At the r²SCANh level, Sn4MoBa12P11 [P1] shows a volume per atom of 32 Å^3/atom.
According to derived from HSE06, and from the study of self-trapping (r²SCAN, with the carrier's self-interaction removed), InNaGeO4 [Pnma] has a theoretical energy gap minus the level depth of the self-trapped hole polaron of 2.25 eV.
According to r2SCAN, Al12AgO18 [P2/m] has a crystal density of 3.53 g/cm³, an energy of cohesion of 6.22 eV atom⁻¹ and a total density of states (TDOS) at EF of 0.02 per eV per atom.
According to r2SCAN, SrCaBN2Cl [P21/m] has a bulk modulus K of 55 GPa.
According to r²SCAN+rVV10, AlInMgAs2Te [P6_3mc] has a bulk modulus K of 55 GPa.
At the r2SCAN level, delta-Al3Pd2 shows a bulk modulus K of 142 GPa.
At the HSE06 level, Mg2Pt2SnO10H4 [R-3] shows a theoretical lowest direct bandgap of 3.94 eV.
At the r²SCAN+U+rVV10 level, Ga3CuO5 [P-6m2] shows a rigidity modulus of 62 GPa and a Young's modulus (Y) of 169 GPa.
At the G0W0 from r²SCAN (with r²SCAN's spin-orbit coupling added) level, CdRb2O2 [I4/mmm] shows a theoretical minimum direct band gap (G0W0+SOC) of 3.82 eV and a theoretical difference between the direct and fundamental band gaps (G0W0+SOC) of 0.00 eV.
At the r²SCAN+rVV10 level, Hf25CsC20Sb10 [C2/m] shows a theoretical band gap Eg of 0.0 eV.
At the r2SCAN level, the (112) face of MnWZr [Imma] shows a specific surface energy of 2.6 J/m2.
At the r2SCAN level, the (010) surface of Zn2I3Br [Cmc21] shows a specific surface energy of 0.0 J/m2.
At the r2SCAN level, Al3CuLa2 [P6/mmm] shows a volume per atom of 24 Å^3/atom.
According to r²SCAN+rVV10, Co20TaSe42 [R-3] has a volume per atom of 18 Å^3/atom.
At the r2SCAN level, SrLa7Cr4Ru4O24 [Pm] (remark: the magnetic order is undecided) shows a magnetization M of 0.1 μ_B/atom.
At the r²SCAN+rVV10 level, PbBa3O [Imma] shows a bulk modulus K of 41 GPa.